{"compound": "gaseous GaF3(CO)", "system": "name: carbonyltrifluorogallium", "method": "G0W0@ωB97X-D3(BJ)//ωB97X-D3(BJ)", "remark": "not checked against measurements", "binding energy of occupied level 2 (counted from the highest, with levels of like energy grouped) [eV]": 14.7, "binding energy of occupied level 3 (counted from the highest, with levels of like energy grouped) [eV]": 15.8, "binding energy of occupied level 4 (counted from the highest, with levels of like energy grouped) [eV]": 16.6, "binding energy of occupied level 5 (counted from the highest, with levels of like energy grouped) [eV]": 18.6, "binding energy of occupied level 6 (counted from the highest, with levels of like energy grouped) [eV]": 19.0, "binding energy of occupied level 7 (counted from the highest, with levels of like energy grouped) [eV]": 21.8}
{"compound": "gaseous ZnEt(tBu)", "system": "name: (tert-butyl)(ethyl)zinc", "method": "G0W0@ωB97X-D3(BJ)//ωB97X-D3(BJ)", "remark": "not checked against measurements", "binding energy of occupied level 2 (counted from the highest, with levels of like energy grouped) [eV]": 10.3, "binding energy of occupied level 3 (counted from the highest, with levels of like energy grouped) [eV]": 11.5, "binding energy of occupied level 4 (counted from the highest, with levels of like energy grouped) [eV]": 12.2, "binding energy of occupied level 5 (counted from the highest, with levels of like energy grouped) [eV]": 12.6, "binding energy of occupied level 6 (counted from the highest, with levels of like energy grouped) [eV]": 13.0, "binding energy of occupied level 7 (counted from the highest, with levels of like energy grouped) [eV]": 13.4}
{"compound": "gaseous ZnCl(NEt2)", "system": "name: chloro(diethylamido)zinc", "method": "G0W0@ωB97X-D3(BJ)//ωB97X-D3(BJ)", "remark": "not checked against measurements", "binding energy of occupied level 2 (counted from the highest, with levels of like energy grouped) [eV]": 11.4, "binding energy of occupied level 3 (counted from the highest, with levels of like energy grouped) [eV]": 11.5, "binding energy of occupied level 4 (counted from the highest, with levels of like energy grouped) [eV]": 12.4, "binding energy of occupied level 5 (counted from the highest, with levels of like energy grouped) [eV]": 12.6, "binding energy of occupied level 6 (counted from the highest, with levels of like energy grouped) [eV]": 12.8, "binding energy of occupied level 7 (counted from the highest, with levels of like energy grouped) [eV]": 13.4}
{"compound": "gaseous SnH3(OMe)", "system": "name: trihydrido(methoxo)tin", "method": "G0W0@ωB97X-D3(BJ)//ωB97X-D3(BJ)", "remark": "not checked against measurements", "binding energy of occupied level 2 (counted from the highest, with levels of like energy grouped) [eV]": 10.8, "binding energy of occupied level 3 (counted from the highest, with levels of like energy grouped) [eV]": 12.3, "binding energy of occupied level 4 (counted from the highest, with levels of like energy grouped) [eV]": 14.5, "binding energy of occupied level 5 (counted from the highest, with levels of like energy grouped) [eV]": 15.3, "binding energy of occupied level 6 (counted from the highest, with levels of like energy grouped) [eV]": 17.6, "binding energy of occupied level 7 (counted from the highest, with levels of like energy grouped) [eV]": 21.9}
{"compound": "gaseous Al(vinyl)Cl2", "system": "name: dichloro(vinyl)aluminium", "method": "G0W0@ωB97X-D3(BJ)//ωB97X-D3(BJ)", "remark": "not checked against measurements", "binding energy of occupied level 2 (counted from the highest, with levels of like energy grouped) [eV]": 11.4, "binding energy of occupied level 3 (counted from the highest, with levels of like energy grouped) [eV]": 11.9, "binding energy of occupied level 4 (counted from the highest, with levels of like energy grouped) [eV]": 12.2, "binding energy of occupied level 5 (counted from the highest, with levels of like energy grouped) [eV]": 12.7, "binding energy of occupied level 6 (counted from the highest, with levels of like energy grouped) [eV]": 13.5, "binding energy of occupied level 7 (counted from the highest, with levels of like energy grouped) [eV]": 14.5}
{"compound": "gaseous InBr3(C2H4)", "system": "name: tribromo(ethylene)indium", "method": "G0W0@ωB97X-D3(BJ)//ωB97X-D3(BJ)", "remark": "not checked against measurements", "binding energy of occupied level 2 (counted from the highest, with levels of like energy grouped) [eV]": 10.7, "binding energy of occupied level 3 (counted from the highest, with levels of like energy grouped) [eV]": 11.9, "binding energy of occupied level 4 (counted from the highest, with levels of like energy grouped) [eV]": 12.3, "binding energy of occupied level 5 (counted from the highest, with levels of like energy grouped) [eV]": 14.5, "binding energy of occupied level 6 (counted from the highest, with levels of like energy grouped) [eV]": 14.7, "binding energy of occupied level 7 (counted from the highest, with levels of like energy grouped) [eV]": 16.3}
{"compound": "gaseous TeCl4", "system": "name: tellurium tetrachloride", "method": "G0W0@ωB97X-D3(BJ)//ωB97X-D3(BJ)", "remark": "not checked against measurements", "binding energy of occupied level 2 (counted from the highest, with levels of like energy grouped) [eV]": 11.3, "binding energy of occupied level 3 (counted from the highest, with levels of like energy grouped) [eV]": 11.6, "binding energy of occupied level 4 (counted from the highest, with levels of like energy grouped) [eV]": 12.8, "binding energy of occupied level 5 (counted from the highest, with levels of like energy grouped) [eV]": 13.0, "binding energy of occupied level 6 (counted from the highest, with levels of like energy grouped) [eV]": 13.3, "binding energy of occupied level 7 (counted from the highest, with levels of like energy grouped) [eV]": 15.0}
{"compound": "gaseous SnMe3(dmae)", "system": "name: (2-dimethylaminoethoxo)trimethyltin", "method": "G0W0@ωB97X-D3(BJ)//ωB97X-D3(BJ)", "remark": "not checked against measurements", "binding energy of occupied level 2 (counted from the highest, with levels of like energy grouped) [eV]": 9.4, "binding energy of occupied level 3 (counted from the highest, with levels of like energy grouped) [eV]": 9.8, "binding energy of occupied level 4 (counted from the highest, with levels of like energy grouped) [eV]": 10.2, "binding energy of occupied level 5 (counted from the highest, with levels of like energy grouped) [eV]": 10.5, "binding energy of occupied level 6 (counted from the highest, with levels of like energy grouped) [eV]": 12.5, "binding energy of occupied level 7 (counted from the highest, with levels of like energy grouped) [eV]": 13.0}
{"compound": "gaseous ZnHI", "system": "name: hydridoiodozinc", "method": "G0W0@ωB97X-D3(BJ)//ωB97X-D3(BJ)", "remark": "not checked against measurements", "binding energy of occupied level 2 (counted from the highest, with levels of like energy grouped) [eV]": 11.0, "binding energy of occupied level 3 (counted from the highest, with levels of like energy grouped) [eV]": 12.8, "binding energy of occupied level 4 (counted from the highest, with levels of like energy grouped) [eV]": 18.0, "binding energy of occupied level 5 (counted from the highest, with levels of like energy grouped) [eV]": 18.1, "binding energy of occupied level 6 (counted from the highest, with levels of like energy grouped) [eV]": 20.9}
{"compound": "gaseous Te(CF3)2", "system": "name: bis(trifluoromethyl)tellurium", "method": "G0W0@ωB97X-D3(BJ)//ωB97X-D3(BJ)", "remark": "not checked against measurements", "binding energy of occupied level 2 (counted from the highest, with levels of like energy grouped) [eV]": 12.1, "binding energy of occupied level 3 (counted from the highest, with levels of like energy grouped) [eV]": 12.7, "binding energy of occupied level 4 (counted from the highest, with levels of like energy grouped) [eV]": 15.6, "binding energy of occupied level 5 (counted from the highest, with levels of like energy grouped) [eV]": 16.1, "binding energy of occupied level 6 (counted from the highest, with levels of like energy grouped) [eV]": 16.4, "binding energy of occupied level 7 (counted from the highest, with levels of like energy grouped) [eV]": 17.2}
{"compound": "gaseous TeH(SMe)", "system": "name: hydrido(methanethiolato)tellurium", "method": "G0W0@ωB97X-D3(BJ)//ωB97X-D3(BJ)", "remark": "not checked against measurements", "binding energy of occupied level 2 (counted from the highest, with levels of like energy grouped) [eV]": 9.3, "binding energy of occupied level 3 (counted from the highest, with levels of like energy grouped) [eV]": 10.9, "binding energy of occupied level 4 (counted from the highest, with levels of like energy grouped) [eV]": 12.4, "binding energy of occupied level 5 (counted from the highest, with levels of like energy grouped) [eV]": 13.3, "binding energy of occupied level 6 (counted from the highest, with levels of like energy grouped) [eV]": 15.2, "binding energy of occupied level 7 (counted from the highest, with levels of like energy grouped) [eV]": 18.8}
{"compound": "gaseous SnO", "system": "name: tin monoxide", "method": "G0W0@ωB97X-D3(BJ)//ωB97X-D3(BJ)", "remark": "not checked against measurements", "binding energy of occupied level 2 (counted from the highest, with levels of like energy grouped) [eV]": 10.0, "binding energy of occupied level 3 (counted from the highest, with levels of like energy grouped) [eV]": 14.2, "binding energy of occupied level 4 (counted from the highest, with levels of like energy grouped) [eV]": 26.4}
{"compound": "gaseous InF2(OH)", "system": "name: difluoro(hydroxo)indium", "method": "G0W0@ωB97X-D3(BJ)//ωB97X-D3(BJ)", "remark": "not checked against measurements", "binding energy of occupied level 2 (counted from the highest, with levels of like energy grouped) [eV]": 12.8, "binding energy of occupied level 3 (counted from the highest, with levels of like energy grouped) [eV]": 14.1, "binding energy of occupied level 4 (counted from the highest, with levels of like energy grouped) [eV]": 14.4, "binding energy of occupied level 5 (counted from the highest, with levels of like energy grouped) [eV]": 14.7, "binding energy of occupied level 6 (counted from the highest, with levels of like energy grouped) [eV]": 15.8, "binding energy of occupied level 7 (counted from the highest, with levels of like energy grouped) [eV]": 17.2}